Simulation summary

crystal; symmetry; functional; result; measured
Ba5MgGa2; I4/mcm; r2SCAN meta-GGA; "Ba 5p electron count per atom (filled states) 6.0; mean energy of the filled barium 5p states measured from the Fermi level -14.41 eV; Ga 4s electron count per atom (filled states) 1.5; mean energy of the filled gallium 4s states measured from the Fermi level -5.55 eV; Ga 4p electron count per atom (filled states) 3.1; mean energy of the filled gallium 4p states measured from the Fermi level -1.08 eV"; -
RuNiYB₂; No. 119; r2SCAN meta-GGA; "electric field gradient Vzz at Y -9.11 ×10²¹ V/m²; asymmetry parameter of the electric field gradient at Y 0.00; electric field gradient Vzz at Ni 2.05 ×10²¹ V/m²; asymmetry parameter of the electric field gradient at Ni 0.00; magnitude of CQ(Ni) 8.02 MHz; highest nuclear quadrupole resonance frequency of nickel 4.01 MHz"; -
ZrFe4Zn8; I4/mmm; r2SCAN meta-GGA; "⟨V_Bader⟩(Zr) 15.7 Å³; ⟨V_Bader⟩(Fe) 13.0 Å³; ⟨V_Bader⟩(Zn) 14.4 Å³"; -
RbCaH3; Pm-3m; r2SCAN meta-GGA; "band gap pressure coefficient -26.5 meV/GPa; calculated band gap volume deformation potential 0.68 eV; calculated slope of the minimum direct gap vs. ln(V/V0) 0.68 eV; bulk modulus under hydrostatic loading 25.8 GPa"; -
IrFeHf₂; No. 123; r2SCAN meta-GGA; "real dielectric function ε1(633 nm) 4.6; imaginary part of the relative permittivity at 633 nm 18"; -
AlMnGd₃S₇; No. 173; r2SCAN meta-GGA; average volume per atom 21.2 A^3/atom; -
CuPdNi₂; No. 123; r2SCAN meta-GGA; density of states at the Fermi level 0.74 per eV per atom; -
Cu₂ICl; No. 122; r2SCAN meta-GGA; "average Cu Bader charge 0.51 e; average I Bader charge -0.37 e; average Cl Bader charge -0.65 e"; -
AlPoCl; Pnnm; r2SCAN+rVV10; "in-plane conduction-band effective mass 0.22 m0; conduction-band density-of-states effective mass 0.35 m0; CB effective density of states at 300 K 5.1e+18 cm^-3; gap to the next-higher conduction band 0.05 eV; hole effective mass mp* 0.42 m0; hole mass mh along the layers 0.29 m0"; -
zinc-blende cadmium monosulfide; -; r2SCAN meta-GGA; "bulk-to-shear modulus ratio 3.54; longitudinal sound velocity 4.20 km/s; sound velocity vT (shear mode) 1.90 km/s; Debye sound velocity vD 2.14 km/s; TD 217 K; minimum lattice thermal conductivity κ_min 0.52 W/m·K"; "CdS (P63mc): longitudinal speed of sound 4.47 km/s, transverse speed of sound 1.79 km/s; CdS (hexagonal, P63mc): Debye temperature 215 K"
Pd₅Sc₆Ge; No. 71; r2SCAN meta-GGA; "G 35.2 GPa; E 95.9 GPa; Poisson's ratio 0.36; crystallographic density Dx 6.71 g/cm3; bulk modulus under hydrostatic loading 116 GPa; universal elastic anisotropy (AU) 0.21"; -
Ag₂ZrSe₂O₆F₂; No. 64; r2SCAN shifted to the HSE06 gap; "long-wavelength index of refraction 1.92; ion-clamped dielectric constant 3.69; RI at 589 nm 1.96; Δn (long-wavelength limit) 0.060; birefringence at 589 nm 0.063; νd 33"; -
AgSbS2; Pnma; HSE06 hybrid DFT; calculated bandgap energy 1.96 eV; AgSbS2 (phase not stated): band gap 1.73 eV
C12H21NO4; P1; r2SCAN+rVV10; "N 2p electron count per atom (filled states) 3.9; occupied N 2p band center relative to the valence band maximum -4.83 eV"; -
Sn₄Rh₂Ni; No. 166; r2SCAN meta-GGA; "Ni 3d electron count per atom (filled states) 8.9; mean energy of the filled nickel 3d states measured from the Fermi level -1.78 eV; Rh 4d electron count per atom (filled states) 8.5; mean energy of the filled rhodium 4d states measured from the Fermi level -2.57 eV; Sn 5s electron count per atom (filled states) 1.4; mean energy of the filled tin 5s states measured from the Fermi level -7.53 eV"; -
Sc5InSi2; I4/mcm; r2SCAN meta-GGA; net magnetic moment μ 0.10 μB per atom; -
CaMg5; P6/mmm; r2SCAN meta-GGA; "⟨V_Bader⟩(Ca) 18.6 Å³; ⟨V_Bader⟩(Mg) 18.9 Å³"; -
Rh₂ZrY; No. 123; r2SCAN meta-GGA; "electric field gradient Vzz at Rh -0.57 ×10²¹ V/m²; asymmetry parameter of the electric field gradient at Rh 0.00"; -
RbCsGeO₂Se; No. 12; r2SCAN+rVV10 shifted to the HSE06 gap; "nb(589 nm) 1.76; refractive index at 589 nm for light polarized nearly perpendicular to the ab plane 1.82; 589 nm refractive index along an indicatrix axis inclined at 7° to a 1.97"; -
C₁₁H₁₄Cl₃NO₃; No. 4; HSE06 hybrid DFT; "calculated smallest direct band-gap energy Eg,dir 5.40 eV; bandgap calculated with spin–orbit coupling (SOC) 5.40 eV"; -
Rb₂B₂P₂S₉; No. 31; r2SCAN+rVV10 shifted to the HSE06 gap; "direct absorption onset at α = 1 μm⁻¹ 3.79 eV; calculated excess of the optical onset over the energy gap 0.28 eV; direct absorption onset at α = 10 μm⁻¹ 4.71 eV; direct absorption coefficient at 589 nm 0.00 per μm; ideal solar cell efficiency for a 0.5 μm thick absorber with direct absorption only 0.5 %"; -
SrPdZrS3; P21/m; r2SCAN meta-GGA; "reflectivity at 450 nm 31 %; reflectivity at 550 nm 29 %; reflectivity at 633 nm 27 %; reflectivity at 650 nm 27 %"; -
Tl2(SH)Cl; P21/m; r2SCAN+rVV10; average volume per atom 24.7 A^3/atom; -
MoTl₂NaF₆; No. 225; r2SCAN+U; bulk modulus K 50 GPa; -
AuPd₆Fe; No. 123; r2SCAN meta-GGA; average volume per atom 15.0 A^3/atom; -
Pt₃IrRh₁₂; No. 123; r2SCAN meta-GGA; E_f -0.02 eV atom⁻¹; -
LuCs₂F₅; No. 12; r2SCAN meta-GGA; "conduction-band density-of-states effective mass 0.47 m0; CB effective density of states at 300 K 8.1e+18 cm^-3; gap to the next-higher conduction band 1.17 eV; valence band DOS mass 24 m0; effective density of states for holes at T = 300 K 2.9e+21 cm^-3; VB1–VB2 splitting 0.00 eV"; -
TbNi4P2; P42/mnm; r2SCAN meta-GGA; "⟨V_Bader⟩(Tb) 14.5 Å³; ⟨V_Bader⟩(Ni) 11.2 Å³; ⟨V_Bader⟩(P) 15.1 Å³"; -
PdNb₂Ti₅; No. 139; r2SCAN meta-GGA; "electric field gradient Vzz at Nb 7.74 ×10²¹ V/m²; asymmetry parameter of the electric field gradient at Nb 0.07; magnitude of CQ(Nb) 59.9 MHz; highest nuclear quadrupole resonance frequency of niobium 9.98 MHz; electric field gradient Vzz at Pd 0.87 ×10²¹ V/m²; asymmetry parameter of the electric field gradient at Pd 0.00"; -
ScSeCl; No. 131; r2SCAN+rVV10; "hole effective mass in the ab plane 0.80 m0; effective hole mass along the crystallographic c axis 1.4 m0"; -
In₃Pt₂Sc₂Y; No. 38; r2SCAN meta-GGA; "⟨V_Bader⟩(Y) 14.9 Å³; ⟨V_Bader⟩(Sc) 11.4 Å³; ⟨V_Bader⟩(Pt) 27.1 Å³; ⟨V_Bader⟩(In) 26.1 Å³"; -
VO2F; P1; r2SCAN meta-GGA; "hole effective mass along the a axis 2.0 m0; hole eff. mass (26° from [11̄1]) 34 m0"; -